Compound & Symmetry & System & Theory & net magnetization [μ_B/atom] \\
\hline
PtNi$_5$ & P2/m & +1.5% axial strain in the [010] direction & optB88-vdW & 0.6 \\